Calculations on Fe2MgBa3O9 in P-3m1 with AM05 yield a calculated band gap of 0.54 eV. Calculations on AlGaIn4N6 in P3 (+3% shear strain between [11-20] and [1-100]) with HSE06@PBE yield a calculated band gap of 1.35 eV. Calculations on Li2IrBr2Cl4 in P-1 (-1% biaxial strain in the (001) plane) with LDA yield a calculated band gap of 0.00 eV. Experiment gives AgAlSe2 (I-42d) a band gap of 2.55 eV (chalcopyrite). Calculations on chalcopyrite silver aluminium diselenide in I-42d with GW (G0W0 from HSE06) yield a calculated band gap of 2.61 eV. As measured, unstrained WO3 (P21/c) has a band gap of 2.7 eV. Calculations on monoclinic tungstia in P2_1/c (+4.5% shear strain between [010] and [001]) with GW (G0W0 from r2SCAN) yield a calculated band gap of 2.69 eV. With LC-ωPBE, we obtain for BiAs7S12 in Pm a calculated band gap of 5.48 eV. With AM05, we obtain for CoNi2Ga in P4/mmm (-3% biaxial strain in the (001) plane, other dimensions held) a calculated band gap of 0.00 eV. With PBEsol+DMFT, we obtain for nickel(II) selenate in Cmcm (remark: not the ground state) a calculated band gap of 3.98 eV. With GW (G0W0 from r2SCAN), we obtain for GaBr2 in C2/m (at 1.5 GPa) a calculated band gap of 4.31 eV. With HSE06, we obtain for Hg2MgSSe2 in Cmc2_1 a calculated band gap of 1.30 eV. With DD-PBE0, we obtain for Cd2PbSTe2 in Imm2 (+1.5% biaxial strain in the (001) plane) a calculated band gap of 1.60 eV. Calculations on LaAgW2O8 in I-4 with HSE06 yield a calculated band gap of 4.77 eV. Calculations on VMo4S4Se6 in P3m1 with MGGAC yield a calculated band gap of 0.00 eV. Measurements on C (diamond, Fd-3m) find a band gap of 5.48 eV (298 K). With r2SCANh, we obtain for carbon in C2/m a calculated band gap of 4.57 eV. With HSE06+D3, we obtain for C10H10Cl2CdN6O2 in P-1 (+1.2% biaxial strain in the (001) plane) a calculated band gap of 3.92 eV. With WC, we obtain for AlIn3O6 in R3 (at 9 GPa) a calculated band gap of 1.98 eV. With vdW-DF-cx, we obtain for In3GaP3Sb in Cm (-3% uniaxial strain along [010]) a calculated band gap of 0.00 eV. With DD-r2SCANH, we obtain for Hf7Pb2O16 in R-3 a calculated band gap of 5.13 eV. With PBEsol, we obtain for Al3Rh2 in Fddd a calculated band gap of 0.00 eV. Measurements on unstrained AgGaSe2 (chalcopyrite, I-42d) find a band gap of 1.85 eV. Calculations on silver selenogallate in P4_2/m (on the lattice of AgAlSe2) with HSE06 yield a calculated band gap of 3.36 eV. Calculations on C17H15NO4 in P1 (+2% biaxial strain in the (001) plane, other dimensions held) with rVV10 yield a calculated band gap of 2.25 eV. Calculations on Sn3AgAu3 in Cm with BEEF-vdW yield a calculated band gap of 0.00 eV. With r2SCAN+rVV10, we obtain for MoNbS4 in P-3m1 (on the lattice of NbMoSe4) a calculated band gap of 0.00 eV. Calculations on CoIn4 in Ibam (on the lattice of Mg4Co) with HSE06 yield a calculated band gap of 0.00 eV. With r2SCAN, we obtain for NbTaO5 in Pm (at 10 GPa) a calculated band gap of 2.97 eV. Calculations on AlY2Si in Amm2 with WC yield a calculated band gap of 0.00 eV. Experimentally, unstrained Ag2ZnSiS4 (monoclinic, Pc) has a band gap of 3.28 eV (direct). Calculations on Ag2ZnSiS4 in Pc (+1.5% uniaxial strain along [001]) with B3PW91 yield a calculated band gap of 3.24 eV. With HSE06, we obtain for Na3AsS4 in I-43m a calculated band gap of 2.80 eV. Calculations on scandium digermanate in C2/c with HSE06 yield a calculated band gap of 6.28 eV. Calculations on Al6NiTi in C2 (-1.6% uniaxial strain along [100]) with HSE06 yield a calculated band gap of 0.00 eV. With TPSS, we obtain for NiPdRb2H6 in P-3m1 (on the lattice of K2PdNiH6) a calculated band gap of 0.19 eV. With HSE06, we obtain for RuPrBa2O6 in P4/mmm (+1.5% uniaxial strain along [100]) a calculated band gap of 0.00 eV.